Simulation summary

Formula; Space group; System; Theory; Remark; Result
substrate-free ZrO2 film 4 cation layers thick, cut parallel to the (100) plane of the antipolar Pbca crystal; -; orientation given in the axes of a 10.1 × 5.3 × 5.1 Å cell, both faces clean; r2SCAN+rVV10; "not checked against measurements; it may have no barrier to the lower form; only metastable"; "surface energy (mean of both faces) 2.1 J/m2; energy relative to the bulk monoclinic (P21/c) phase 901.4 meV per cation; energy above the lowest structure found for this film 135 meV per cation; magnitude of the difference between its faces' vacuum levels 0.00 eV"
amorphous HfO2 with 6.7 OH per nm²; -; recoil ejection of Hf from the surface, kick along the outward normal to the Hf atom, which has 7 Hf-O bonds to the surface and lies 4.27 Å below the highest atom, 1.19 nm² cell at 0 K; r2SCAN+rVV10 on r2SCAN geometries; "not checked against measurements; a learned potential made the glass"; frozen-atom removal energy (to take neutral Hf far away with every atom frozen) 24.96 eV
ordered Hf0.5Zr0.5O2; No. 7; Sc dopant on a Hf site paired with the H interstitial (Sc_Hf–H_i), polar orthorhombic phase, Hf and Zr in alternate (001) planes, charge +1, spin 1/2, about C1 symmetry, nucleus: Sc with 7 O at 2.05 to 2.32 Å and 1 H at 2.28 Å, part of the defect, 2.15 Å from the atom with the most spin; HSE06; -; "net spin on the atom (in its Voronoi cell) -0.011 electrons; net s spin on the atom (in its PAW sphere) -0.002 electrons; net p spin on the atom (in its PAW sphere) -0.002 electrons; net d spin on the atom (in its PAW sphere) -0.012 electrons"
β-Si3N4(0001) (NH2: 6.0/nm², NH: 6.0/nm²); -; "reaction Ga-N-H* + AlCl3 → Ga-N-AlCl2* + HCl (next cycle's ligand exchange; following N-H* + GaMe3 → N-GaMe2* + CH4 and then N-GaMe2* + NH3 → N-GaMe(NH2)* + CH4 and then N-GaMe(NH2)* + NH3 → N-Ga(NH2)2* + CH4; the grafted Ga is bonded to one N and one NH2 of the surface), calculated in a cell of 1.50 square nanometers"; rev-vdW-DF2//r2SCAN+rVV10; "not checked against measurements; other bonds change too"; "reaction energy (from the separated reactants to the separated products) -0.68 eV; reaction energy (from the separated reactants to the adsorbed products, before desorption) -2.47 eV; desorption energy of the gaseous product 1.79 eV"
aqueous cleavage of the Si-O bond of Si(OH)-O at a corner of the cube Si8O12, whose other corners bear H (a cluster model of SiO2) by HF; -; microsolvated by 3 extra waters, 1 mol/L etchant, associative route; r2SCAN-D4/SMD//B3LYP-D4; this method missed its lab check; "Gibbs energy barrier at 25 °C (largest rise from the reactants or any minimum reached first) 54.8 kJ/mol; log10 of the Eyring rate per bond in s⁻¹ (25 °C, 1 mol/L of etchant) 3.2"
wurtzite AlN; P63mc; Hf on Al's site next to O on N's site, charge -1, spin 1/2, about Cs symmetry, nucleus: O with 3 Al at 1.78 to 1.94 Å and 1 Hf at 2.08 Å, part of the defect, 2.08 Å from the atom with the most spin; HSE06; -; "principal ¹⁷O hyperfine value (smallest in size) -2.88 MHz; principal ¹⁷O hyperfine value (middle in size) 6.11 MHz; principal ¹⁷O hyperfine value (largest in size) 8.67 MHz; core-polarization part of the isotropic ¹⁷O hyperfine coupling 1.41 MHz"
Zr dopant on the Al sublattice at the (21-30)-plane 180° domain wall in wurtzite AlN; -; kinked IDB*, kink spacing 2½ cells, migrating by kink motion, charge state +1, one defect per 123 Å² of wall; LDA on r2SCAN+rVV10 geometries; not checked against measurements; barrier for the same area of wall without the defect 1.448 eV
F-terminated α-Al2O3(0001) (10.2 F/nm²); -; reaction Al* + 3 F* + 3 NH3(g) → Al vacancy + Al(NH2)3(g) + 3 HF(g) at a top Al atom (originally bonded to 3 F and 3 O), rebuilt surface, 1.37 nm² simulation cell; ωB97M-V//r2SCAN+rVV10; "r2SCAN+rVV10 missed its lab check on which materials etch; the surface has many rebuilt forms, and lower ones may exist"; overall reaction energy per atom removed 7.59 eV